Computed values

Compound & Case & Theory & Remark & Result \\
\hline
dried amorphous SiO2, with strained, exposed Si and 1.4 free OH per nm² & reaction Mo(CO)6 → MoC6O6* (in which the surface's Si-O bond parts), 1.45 nm² cell, gas at 10 Pa & transition-state theory on rev-vdW-DF2//r2SCAN+rVV10 & this method missed its lab check on sticking probabilities; one patch of a glass that a learned potential made; the slab has a lower form; with estimated vibrations & decadic logarithm of the rate coefficient in s⁻¹ for reaction out of the adsorbed state at 250 °C -0.4 \\
amorphous Si3N4 with 4.3 NH2 and 4.3 NH per nm² & reaction N-H* + Ru(tmm)(CO)3 → N-Ru(CO)3(tmm·H)* (Ru(tmm)(CO)3 = tricarbonyl(trimethylenemethane)ruthenium) at a full inhibitor layer of pivalic acid (bound by tBuCOOH + NH2* → C5H9O2* + NH3; 3.4 per nm²), less one molecule per cell,, 1.16 nm² cell, gas at 10 Pa & transition-state theory on optB88-vdW//r2SCAN+rVV10 & not checked against measurements; from a constrained structure, not a true saddle; its edge-sharing tetrahedra may be unusually reactive; one patch of a glass that a learned potential made; the slab has a lower form; with estimated vibrations & decadic logarithm of the rate coefficient in s⁻¹ for reaction out of the adsorbed state at 250 °C -8.6 \\
clean (100)-oriented TiN surface & reaction [C6H5N]H* + MoF6 → [C6H5N]MoF5* + HF at a full inhibitor layer of aniline (bound by aniline → C6H6N* + ½ H2; 4.5 per nm²), less one molecule per cell,, in-plane cell area 1.78 nm², pressure of the gas 10 Pa & transition-state theory on rev-vdW-DF2//r2SCAN+rVV10 & not checked against measurements; from a constrained structure, not a true saddle; the adsorbed precursor is ionized, so this holds only at about one per cell; the top may be a constrained point on the way into the layer; with estimated vibrations & decadic logarithm of the rate coefficient in s⁻¹ for reaction out of the adsorbed state at 400 °C 9.4 \\
amorphous HfO₂ surface bearing 6.7 OH groups per nm² & reaction O-H* + HfCp2Me2 → O-Hf(C5H5)Me2* + CpH (HfCp2Me2 = bis(cyclopentadienyl)dimethylhafnium) at a full inhibitor layer of acetylacetone (enol) (bound by Hacac + OH* → C5H7O2* + H2O; 3.3 per nm²), less one molecule per cell,, in-plane cell area 1.19 nm², pressure of the gas 10 Pa & transition-state theory on HSE06-D3(BJ)//r2SCAN+rVV10 & not checked against measurements; from a constrained structure, not a true saddle; one patch of a glass that a learned potential made; with estimated vibrations & decadic logarithm of the rate coefficient in s⁻¹ for reaction out of the adsorbed state at 250 °C -29.1 \\
amorphous WO₃ with 4.1 OH/nm² (model of the native oxide on W) & reaction Hf(OtBu)4 → Hf(OtBu)3* + OtBu* (Hf(OtBu)4 = tetrakis(tert-butoxo)hafnium), in-plane cell area 1.46 nm², pressure of the gas 10 Pa & transition-state theory on ωB97M-V//r2SCAN+rVV10 & r2SCAN+rVV10 missed its lab check on sticking probabilities; a higher saddle may lie on the way; one patch of a glass that a learned potential made; with estimated vibrations & decadic logarithm of the rate coefficient in s⁻¹ for reaction out of the adsorbed state at 250 °C 9.3 \\
amorphous Al₂O₃ surface bearing 7.2 OH groups per nm² & reaction AlMe3 → AlMe2* + Me* (AlMe3 = trimethylaluminium) at a full inhibitor layer of bis(dimethylamino)dimethylsilane (bound by SiMe2(NMe2)2 + H* → SiC4H12N* + C2H7N; 1.8 per nm²), in-plane cell area 1.11 nm², pressure of the gas 10 Pa & transition-state theory on HSE06-D3(BJ)//r2SCAN+rVV10 & not checked against measurements; from a constrained structure, not a true saddle; one patch of a glass that a learned potential made; the slab has a lower form; the true top may be higher; with estimated vibrations & decadic logarithm of the rate coefficient in s⁻¹ for reaction out of the adsorbed state at 250 °C -1.3 \\
hydroxylated monoclinic ZrO₂(-111) facet bearing 4.5 bridging OH groups per square nanometer & reaction Ru(tmm)(CO)3 → Ru(tmm)(CO)2* + CO (Ru(tmm)(CO)3 = tricarbonyl(trimethylenemethane)ruthenium) at a full inhibitor layer of bis(dimethylamino)dimethylsilane (bound by SiMe2(NMe2)2 + H* → SiC4H12N* + C2H7N; 2.3 per nm²), in-plane cell area 1.33 nm², pressure of the gas 10 Pa & transition-state theory on optB88-vdW//r2SCAN+rVV10 & not checked against measurements; from a constrained structure, not a true saddle; the reference layer relaxed to a lower form; with estimated vibrations & decadic logarithm of the rate coefficient in s⁻¹ for reaction out of the adsorbed state at 250 °C -43.3 \\
clean Ru(0001) & reaction [C5H9O2]* + Ru(tmm)(CO)3 → [C5H9O2]Ru(tmm)(CO)2* + CO (Ru(tmm)(CO)3 = tricarbonyl(trimethylenemethane)ruthenium) at a full inhibitor layer of pivalic acid (bound by tBuCOOH → C5H9O2* + ½ H2; 3.8 per nm²), in-plane cell area 1.57 nm², pressure of the gas 10 Pa & transition-state theory on rev-vdW-DF2//r2SCAN+rVV10 & not checked against measurements; from a constrained structure, not a true saddle; with estimated vibrations & decadic logarithm of the rate coefficient in s⁻¹ for reaction out of the adsorbed state at 250 °C -21.4 \\
clean Cu(111) & reaction AlMe3 → AlMe2* + Me* (AlMe3 = trimethylaluminium), in-plane cell area 0.88 nm², pressure of the gas 10 Pa & transition-state theory on rev-vdW-DF2//r2SCAN+rVV10 & this method missed its lab check on sticking probabilities; a lower path may exist & decadic logarithm of the rate coefficient in s⁻¹ for reaction out of the adsorbed state at 250 °C 11.1 \\
clean W(110) & reaction MoCl5 → MoCl4* + Cl* at a full inhibitor layer of methanethiol (bound by MeSH → CH3S* + ½ H2; 8.1 per nm²), less one molecule per cell,, in-plane cell area 1.48 nm², pressure of the gas 10 Pa & transition-state theory on rev-vdW-DF2//r2SCAN+rVV10 & not checked against measurements; each molecule is taken to wait as the bound ion; the adsorbed precursor is ionized, so this holds only at about one per cell; the reference layer relaxed to a lower form; with estimated vibrations & decadic logarithm of the rate coefficient in s⁻¹ for reaction out of the adsorbed state at 400 °C 1.6 \\